Simulation summary

monoclinic ordered SrZrTe0.5Se2.5 (space group P2_1/m) was studied in r2SCAN+D3, where its average volume per atom equals 26.8 Å³/atom.
trigonal Cd3Si13P12Cl10 (space group P-3) was studied in r2SCAN+rVV10, where its crystallographic density D_x equals 2.78 g/cm3, its energy above the lowest-energy combination of other phases equals 23 meV per atom and its crystal binding energy relative to isolated atoms equals 3.84 eV per atom.
Within r2SCAN+U, rhombohedral WMnMg2O6 (space group R3) is found to have an enthalpy of formation of -2.54 eV per atom.
Within DFT-PBE, Ti3Co7B2 (space group R-3m) is found to have a G of 88.8 GPa and a Young's modulus E of 235 GPa.
monoclinic FeTlCl4 (space group Cm) was studied in r2SCAN+U+rVV10, where its enthalpy of formation equals -1.05 eV per atom.
hexagonal TaTl3S4 (space group P6_3) was studied in DFT-PBE, where its theoretical energy band gap equals 2.98 eV. When TaTl3S4 (I-43m) is measured, the band gap is 2.6 eV.
tetragonal Mn5K2Sb4 (space group P-4m2) was studied in DFT-r2SCAN, where its crystallographic density D_x equals 4.58 g/cm3, its energy above the lowest-energy combination of other phases equals 36 meV per atom and its crystal binding energy relative to isolated atoms equals 2.91 eV per atom.
Within DFT-PBE, orthorhombic Fe4Mn2BP2 (space group Amm2) is found to have a net magnetization of 1.40 Bohr magnetons per atom.
Within r2SCAN+rVV10, orthorhombic MnRbO2 (space group Cmcm) is found to have a theoretical energy band gap of 2.17 eV.
Within DFT-PBE, trigonal Sr2BaSb2 (space group P-3m1) is found to have a crystallographic density D_x of 4.29 g/cm3, an energy above the lowest-energy combination of other phases of -8 meV per atom and a crystal binding energy relative to isolated atoms of 3.15 eV per atom.
Within DFT-r2SCAN, orthorhombic Al4La3 (space group Immm) is found to have a crystallographic density D_x of 4.41 g/cm3, an energy above the lowest-energy combination of other phases of 49 meV per atom, a crystal binding energy relative to isolated atoms of 4.19 eV per atom and a total density of states (TDOS) at E_F of 0.61 per eV per atom.
Ge2H3I3 (space group P1) was studied in DFT-HSE06, where its theoretical energy band gap equals 2.60 eV.
wurtz-kesterite ZnLi2GeSe4 was studied in an optimally tuned hybrid with spin-orbit coupling, where its theoretical energy band gap equals 3.39 eV. Experimentally, it has a band gap of 2.5 eV (monoclinic, approximate value).
Within DFT-r2SCAN, tetragonal Cu2BiNaF8 (space group I422) is found to have a net magnetization of 0.00 Bohr magnetons per atom.
rhombohedral V3Co2O8 (space group R-3) was studied in r2SCAN+U, where its crystallographic density D_x equals 4.67 g/cm3 and its energy above the lowest-energy combination of other phases equals 73 meV per atom.
Suzuki-type VLi6Cl8 was studied in r2SCAN+U, where its crystallographic density D_x equals 2.31 g/cm3 and its energy above the lowest-energy combination of other phases equals -2 meV per atom. Measurements on VLi6Cl8 (Fm-3m) find a density of 2.28 g/cm³ (powder).
Within DFT-r2SCAN, K3OF (space group R3c) is found to have a crystallographic density D_x of 2.22 g/cm3, an energy above the lowest-energy combination of other phases of 50 meV per atom and a crystal binding energy relative to isolated atoms of 3.08 eV per atom.
Within DFT-HSE06, Cs2TiS3 (space group Cmcm) is found to have a theoretical energy band gap of 2.23 eV.
Within r2SCAN+U, V2O3F4 (space group Cc) is found to have a bulk modulus B of 11 GPa, a G of 5 GPa and a Young's modulus E of 13 GPa.
Ca2MnTeO6 (space group P21/c) was studied in DFT-HSE06, where its net magnetization equals 0.00 Bohr magnetons per atom.
hexagonal SnZnLa (space group P6_3/mmc) was studied in DFT-r2SCAN, where its enthalpy of formation equals -0.77 eV per atom.
monoclinic SnAu2Tl2S4 (space group P2/c) was studied in r2SCAN+rVV10, where its crystallographic density D_x equals 7.67 g/cm3 and its crystal binding energy relative to isolated atoms equals 3.45 eV per atom.
trigonal MoCs2F6 (space group P-3m1) was studied in DFT-PBE, where its crystallographic density D_x equals 4.28 g/cm3, its energy above the lowest-energy combination of other phases equals -43 meV per atom and its crystal binding energy relative to isolated atoms equals 4.35 eV per atom.
CrFe3B2 (space group Fmm2) was studied in DFT-PBEsol (remark: the magnetic order is undecided), where its highest magnetic moment on any atom equals 1.14 Bohr magnetons, its saturation magnetization equals 0.00 T, its magnitude of the spin polarisation of the Fermi-level density of states equals 0.0 % and its E(lowest non-FM order) − E(FM) equals -1 meV per magnetic atom.
Within r2SCAN+U, cubic Ni2RbF6 (space group Fd-3m) is found to have a net magnetization of 0.33 Bohr magnetons per atom.
monoclinic K3LaAs2O8 (space group P2_1) was studied in diffusion Monte Carlo on cohesion (with LDA's fixed nodes, against r2SCAN), where its diffusion Monte Carlo correction to the cohesive energy equals 0.12 eV per atom.
tetragonal SrCs2F4 (space group I4/mmm) was studied in r2SCAN0, where its average volume per atom equals 23.7 Å³/atom.
cubic LiNaO (space group P2_13) was studied in DFT-r2SCAN, where its average volume per atom equals 11.3 Å³/atom.
Within DFT-r2SCAN, Li2Mn2Hg13O3 (space group C2/m) is found to have a highest magnetic moment on any atom of 3.97 Bohr magnetons, a saturation magnetization of 0.00 T, a magnitude of the spin polarisation of the Fermi-level density of states of 0.0 % and an E(lowest non-FM order) − E(FM) of -44 meV per magnetic atom.
Within r2SCAN+U, Be2WMoO8 (space group P3221) is found to have a net magnetization of 0.00 Bohr magnetons per atom.
Within r2SCAN+D4, trigonal MoSeS (space group P-3m1) is found to have a theoretical band gap E_g of an isolated single layer of 1.62 eV.
Within r2SCAN+U, with Eu²⁺ and U = 5 eV, orthorhombic Eu2HOBr (space group Cmme) is found to have a r2SCAN+U energy of the lowest unoccupied 4f state of 12.0 eV and a top of the occupied 4f states (r2SCAN+U) of 1.7 eV.